ScAlO3 perovskite (space group Pnma), (112) surface, against: SiC | band alignment (HSE06, as a correction to r2SCAN) | CBO with respect to cubic SiC (HSE06): 2.57 eV | HSE06 valence band offset (hole barrier) from cubic SiC: 1.82 eV | HSE06 limiting barrier height for carriers from cubic SiC at the most stable facet: 1.82 eV